{"compound": "amorphous InGaZnO4", "system": "Zn atom (with a share of the trapped electrons; neighbours O at 1.96, 2.01 and 2.12 Å; nearest metal Ga at 2.35 Å; 2.63 Å from the defect) at interstitial H (charge -1; as a hydroxyl; nearest metals Zn at 2.3 Å, Zn at 2.5 Å, Ga at 2.6 Å, Zn at 2.6 Å and Ga at 2.7 Å)", "method": "HSE06 on r²SCAN geometries", "remark": "such values missed their lab check; a learned potential made the glass; metals trap two of the electrons, and in HSE06 such forms are almost never as stable as charge +1", "⁶⁷Zn NMR quadrupolar coupling parameter C_Q [MHz]": -26.3, "EFG asymmetry parameter η": 0.72}